With ωB97M-V//ωB97X-D3(BJ), we obtain for gaseous SnMe3(SiMe3) (name: trimethyl(trimethylsilyl)tin) (remark: not checked against measurements) a vertical ionization energy of 8.41 eV and an adiabatic ionization energy (AIE) of 7.60 eV.

With ωB97M-V//r2SCAN+rVV10, we obtain for NH$_3$ on (2×1) Si$_{0.5}$Ge$_{0.5}$(100) with the dimer dangling bonds saturated by chlorine, one Cl per dimer atom (coverage 0.82 × 10¹⁴ cm⁻², molecular state) (remark: not checked against measurements; one random arrangement of the alloy) an E$_{ad}$ (negative values indicate attraction to the surface) of -0.52 eV.

With rev-vdW-DF2//r2SCAN+rVV10, we obtain for SiCl4 adsorbed on graphite(0001) (coverage 0.77 × 10¹⁴ cm⁻², molecular state) (remark: not checked against measurements) an E$_{ad}$ (negative values indicate attraction to the surface) of -0.40 eV.

Calculations on B2 TiRe with RPBE + Boltzmann transport with electron-phonon scattering (remark: the same calculation in r2SCAN missed its lab check on Hall coefficients for a constant mean free path) yield an ordinary Hall coefficient R$_0$ in the weak-field limit at 295 K (negative for electron-like carriers) of 1.70 ×10⁻¹⁰ m³/C and a μ$_{Hall}$ (T = 295 K, e-ph scattering only) of 26 cm²/(V s).